Crystal	Space group	System	measured	Method	Result
AgAl	Pm	Zn substituting for Ag (site 3 of 4), under +1.5% of biaxial strain in the (001) plane, 12.5% Zn	-	PBEsol	unit cell dimension a 5.661 Å; b-axis lattice constant 2.981 Å; c-axis length 7.803 Å; mean distance between the dopant and its 12 nearest neighbours 2.838 Å; volumetric strain based on volume per atom 0.046 %
AlN	Fm-3m	Se substituting for N, 1 in 16	-	PBEsol	unit cell dimension a 4.159 Å; mean distance between the dopant and its 6 nearest neighbours 2.289 Å; volumetric strain based on volume per atom 8.384 %
β-gallium(II) selenide	-	Zn on the Ga site (Zn_Ga), 1 in every 16 substituted	-	PBE+D3(BJ)	unit cell dimension a 3.796 Å; c-axis length 15.69 Å; mean distance between the dopant and its 4 nearest neighbours 2.442 Å; volumetric strain based on volume per atom -0.906 %
orthorhombic ordered Si1.5Ge0.5C	Imm2	N on the C site (N_C), dopant: N, 25%	-	PBEsol	unit cell dimension a 3.028 Å; b-axis lattice constant 10.90 Å; c-axis length 4.723 Å; mean distance between the dopant and its 4 nearest neighbours 1.978 Å; volumetric strain based on volume per atom -0.327 %
monoclinic Sc5AlN6	C2/m	Hf on the Sc site (Hf_Sc) (site 1 of 3), 1 in every 15 substituted	-	LDA	unit cell dimension a 10.25 Å; b-axis lattice constant 3.095 Å; c-axis length 8.780 Å; mean distance between the dopant and its 6 nearest neighbours 2.180 Å; volumetric strain based on volume per atom -0.022 %
Li5PCl2	P2/m	-	-	PBE	unit cell dimension a 7.137 Å; b-axis lattice constant 4.128 Å; c-axis length 10.02 Å
orthorhombic TiGeO4	Cmmm	-	-	PBEsol	unit cell dimension a 6.404 Å; b-axis lattice constant 6.429 Å; c-axis length 2.894 Å; crystallographic density Dx 5.143 g/cm^3; mean nearest-neighbor separation 1.912 Å; mean interatomic distance between titanium and its 6 nearest neighbouring atoms 1.948 Å
trigonal Co3Ni4Cu3	P3m1	Fe on the Co site (Fe_Co) (next to 6 Co and 6 Ni), dopant: Fe, 11.1%	-	PBEsol	unit cell dimension a 2.468 Å; c-axis length 20.24 Å; mean distance between the dopant and its 12 nearest neighbours 2.454 Å; volumetric strain based on volume per atom 0.166 %
cubic TaMoCo4	F-43m	-	-	PBEsol	unit cell dimension a 6.580 Å
hexagonal ordered ZnS0.5Se0.5	P6_3mc	N on the S site (N_S), 1 in every 8 substituted	-	PBE	unit cell dimension a 3.893 Å; c-axis length 12.93 Å; mean distance between the dopant and its 4 nearest neighbours 1.994 Å; volumetric strain based on volume per atom -3.175 %
rhombohedral ordered Si1.5Ge1.5N4	R3	-	-	PBEsol	unit cell dimension a 9.377 Å; c-axis length 5.758 Å
cubic CsO4Cl	-	-	a = 7.97 Å (cubic KClO4 type, form stable above about 220 C); CsO4Cl (Pnma): density 3.327 g/cm³ (298 K)	PBE	unit cell dimension a 8.083 Å; crystallographic density Dx 2.922 g/cm^3; minimum atomic pair distance r_min 1.467 Å
orthorhombic ordered W0.5Mo0.5	Pmmm	Zr on the W site (Zr_W) (next to 4 Mo and 4 W), dopant: Zr, 25%	-	PBEsol	unit cell dimension a 3.171 Å; b-axis lattice constant 4.482 Å; c-axis length 9.039 Å; mean distance between the dopant and its 8 nearest neighbours 2.796 Å; volumetric strain based on volume per atom 3.373 %
orthorhombic AgCu8N3	Cmmm	-	-	PBEsol	unit cell dimension a 5.300 Å; b-axis lattice constant 15.88 Å; c-axis length 3.993 Å
trigonal ordered Hf0.2Ti0.8S0.6Se1.4	P3m1	P on the S site (P_S) (site 3 of 3), dopant: P, 16.7%	-	r2SCAN+D3(BJ)	unit cell dimension a 3.546 Å; c-axis length 29.62 Å; mean distance between the dopant and its 3 nearest neighbours 2.463 Å; volumetric strain based on volume per atom -0.655 %
L11 PtCu	-	Ag on the Pt site (Ag_Pt), dopant: Ag, 12.5%	-	r²SCAN	unit cell dimension a 2.730 Å; c-axis length 12.78 Å; mean distance between the dopant and its 12 nearest neighbours 2.701 Å; volumetric strain based on volume per atom 0.737 %